Calculated properties

According to DFT-r2SCAN, BaScGe in P4/nmm, tetragonal has a logarithmic volume derivative of the magnetic moment of 1.05 and a bulk modulus B of 37.9 GPa.
At the DFT-r2SCAN level, MgCoSb in R-3m, rhombohedral shows a logarithmic volume derivative of the magnetic moment of 2.83 and a bulk modulus B of 77.6 GPa.
At the DFT-r2SCAN level, Mn3RhIr12 in P4/mmm, tetragonal shows a logarithmic volume derivative of the magnetic moment of 1.24 and a bulk modulus B of 300 GPa.
According to DFT-r2SCAN, Ti6InAl5 in Immm, orthorhombic has a logarithmic volume derivative of the magnetic moment of 20.3 and a bulk modulus B of 109 GPa.
According to DFT-r2SCAN, Fe2Pd8Sn in C2/m, monoclinic has a logarithmic volume derivative of the magnetic moment of 0.23 and a bulk modulus B of 169 GPa.
At the r2SCAN+U level, CrRhSnO6 in P42nm shows a logarithmic volume derivative of the magnetic moment of 1.26 and a bulk modulus B of 222 GPa.
At the DFT-r2SCAN level, Sr2CoPtN in P4/mmm, tetragonal shows a logarithmic volume derivative of the magnetic moment of 0.75 and a bulk modulus B of 75.2 GPa.
According to DFT-r2SCAN, Zr5TiAl3 in P63/mcm, hexagonal has a logarithmic volume derivative of the magnetic moment of 1.34 and a bulk modulus B of 106 GPa.
At the DFT-r2SCAN level, NdMgNi4H7 in F-43m (remark: 4f moments left out) shows a logarithmic volume derivative of the magnetic moment of 2.46 and a bulk modulus B of 116 GPa.
According to DFT-r2SCAN, Hf4AlBi2 in I4/mcm, tetragonal has a logarithmic volume derivative of the magnetic moment of 1.43 and a bulk modulus B of 87.8 GPa.
At the DFT-r2SCAN level, WCrRh6 in P-6m2, hexagonal shows a logarithmic volume derivative of the magnetic moment of 1.63 and a bulk modulus B of 271 GPa.
At the DFT-r2SCAN level, La2FeRhGe4 in Amm2 shows a logarithmic volume derivative of the magnetic moment of 0.63 and a bulk modulus B of 93.6 GPa.
At the r2SCAN+rVV10 level, Mn2RhS6 in C2/m, monoclinic shows a logarithmic volume derivative of the magnetic moment of 0.65 and a bulk modulus B of 37.8 GPa.
According to r2SCAN+rVV10, Ca6PdSb2 in P-62m has a logarithmic volume derivative of the magnetic moment of 0.63 and a bulk modulus B of 40.3 GPa.
At the DFT-r2SCAN level, Ba2GdO4 in I4/mmm, tetragonal shows a logarithmic volume derivative of the magnetic moment of 0.24 and a bulk modulus B of 86.7 GPa.
At the DFT-r2SCAN level, TiCoIrZn in F-43m shows a logarithmic volume derivative of the magnetic moment of 3.93 and a bulk modulus B of 191 GPa.
At the DFT-r2SCAN level, VFe3Ga in Cmcm shows a logarithmic volume derivative of the magnetic moment of 1.24 and a bulk modulus B of 147 GPa.
According to r2SCAN+U, MgMnO4 in C2221, orthorhombic has a logarithmic volume derivative of the magnetic moment of -0.05 and a bulk modulus B of 63.7 GPa.
According to DFT-r2SCAN, TiIn2 in P4/mmm, tetragonal has a logarithmic volume derivative of the magnetic moment of 1.08 and a bulk modulus B of 73.3 GPa.
According to DFT-r2SCAN, Gd5Ge3C in P63/mcm has a logarithmic volume derivative of the magnetic moment of -0.04 and a bulk modulus B of 74.5 GPa.
According to DFT-r2SCAN, Sr2CoCuP2 in P-6m2, hexagonal has a logarithmic volume derivative of the magnetic moment of 0.57 and a bulk modulus B of 67.5 GPa.
At the DFT-r2SCAN level, Zr4MnRh3 in P4/mmm shows a logarithmic volume derivative of the magnetic moment of 1.32 and a bulk modulus B of 139 GPa.
At the DFT-r2SCAN level, Zr4NbZn5 in P4/mmm, tetragonal shows a logarithmic volume derivative of the magnetic moment of 2.33 and a bulk modulus B of 120 GPa.
According to DFT-r2SCAN, YCo2Zn4 in I4/mmm, tetragonal has a logarithmic volume derivative of the magnetic moment of 0.80 and a bulk modulus B of 112 GPa.